| Crystal | Symmetry | System | Functional | Remark | E$_{rel}$ (reference: P-6m2 ordering, 50% unlike pairs) [meV/atom] |
|---|---|---|---|---|---|
| ordered Hf$_{0.5}$Zr$_{0.5}$CuGa | P-6m2 | P-6m2 configuration, 25% heteroatomic pairs | PBEsol | doubtful: the cells may differ in a second way, such as a distortion that only some of them made, so their differences needn't come from the stated change | -11.55 |